{"compound": "the reaction O2* → 2 O* on Ru(0001) precovered with 2.9 C2H5 per nm²", "system": "1.02 nm² cell", "method": "harmonic transition-state theory on optB88-vdW//rev-vdW-DF2", "remark": "the same calculation in rev-vdW-DF2 missed its lab check on clean surfaces' barriers; the layer rearranges into a higher form than its reference, and a lower one may exist; the search may have missed a lower arrangement of the layer; no saddle, as the path falls straight to the products", "log10(k_rev/s⁻¹) at 300 °C, per site at unit coverages": -19.4}
{"compound": "the reaction CH2* → CH* + H* on Si-terminated tetragonal MoSi2(112)", "method": "harmonic transition-state theory on optB88-vdW//rev-vdW-DF2", "remark": "the same calculation in rev-vdW-DF2 missed its lab check on barriers; the surface itself rearranges", "log10(k_rev/s⁻¹) at 300 °C, per site at unit coverages": 3.6}